Simulation summary

chemisorbed O on 1 ML of Mo on Rh-covered Ru(0001) | the mean of r2SCAN and BEEF-vdW (remark: a layer is far from its own lattice) | oxygen adsorption energy for the coverage step from 1/2 to 1 ML -3.58 eV | surface–subsurface layer swap energy with adsorbed O 0.68 eV/atom
chemisorbed O on 1 ML of Al on Ir-covered Rh(111) | RPA (VASP, free layers: 2, k points: 12, layers: 4) | oxygen adsorption energy for the coverage step from 1/2 to 1 ML -4.99 eV
oxygen on two atomic layers of platinum supported on the (111) face of palladium (strain +4%) | r2SCAN (our DFT code, four layers) | oxygen adsorption energy for the coverage step from 1/2 to 1 ML -0.1 eV
oxygen on a monolayer of Nb on Rh on Nb(110) at -2% strain | r2SCAN (our DFT code, free layers: 2, k points: 12, layers: 4) | oxygen adsorption energy for the coverage step from 1/2 to 1 ML -4.12 eV
O_ads on Ir/Rh(111) capped with one monolayer of Ru (strain = +2%) | BEEF-vdW (Quantum ESPRESSO, free layers: 2, k points: 12, layers: 6) | oxygen adsorption energy for the coverage step from 1/2 to 1 ML -1.72 eV
monolayer Al/Ru(0001) surface with adsorbed oxygen | r2SCAN (our DFT code, free layers: 2, k points: 12, layers: 4) | oxygen adsorption energy for the coverage step from 1/2 to 1 ML -4.79 eV
monolayer Cu/Ir(111) surface with adsorbed oxygen | HSE06 (our DFT code) | oxygen adsorption energy for the coverage step from 1/2 to 1 ML 0.81 eV
O_ads on Rh/Ru(0001) capped with one monolayer of Cu (strain = +3%) | HSE06 (VASP) | oxygen adsorption energy for the coverage step from 1/2 to 1 ML 0.8 eV
oxygen adsorbed on +2%-strained Os(0001) with a subsurface Ir layer | r2SCAN (our DFT code, free layers: 3, k points: 12, layers: 6) | oxygen adsorption energy for the coverage step from 1/2 to 1 ML -2.01 eV
monolayer Nb/Mo(110) surface with adsorbed oxygen | r2SCAN (VASP, four layers) | oxygen adsorption energy for the coverage step from 1/2 to 1 ML -3.64 eV
O_ads on Os/Ru(0001) capped with one monolayer of Re (strain = +0.6%) | RPA (VASP, free layers: 2, k points: 12, layers: 4) | oxygen adsorption energy for the coverage step from 1/2 to 1 ML -3.05 eV
chemisorbed O on 1 ML of Al on Ru-covered Pd(111) | r2SCAN (our DFT code, four layers) | oxygen adsorption energy for the coverage step from 1/2 to 1 ML -5.24 eV
O_ads on Mo(110) covered with one monolayer of Al (strain = -2.8%) | HSE06 (VASP, free layers: 2, layers: 4) | oxygen adsorption energy for the coverage step from 1/2 to 1 ML -4.79 eV
O/Ru(0001) at +5% strain | the mean of r2SCAN and BEEF-vdW | oxygen adsorption energy for the coverage step from 1/2 to 1 ML -1.96 eV | surface–subsurface layer swap energy with adsorbed O 0.00 eV/atom
chemisorbed O on 1 ML of Re on Co-covered Ru(0001) | RPA (GPAW, free layers: 2, layers: 4, spin orbit: False) | oxygen adsorption energy for the coverage step from 1/2 to 1 ML -3.33 eV
monolayer Ru/Ir(111) surface with adsorbed oxygen | BEEF-vdW (Quantum ESPRESSO, free layers: 2, k points: 12, layers: 4) | oxygen adsorption energy for the coverage step from 1/2 to 1 ML -1.65 eV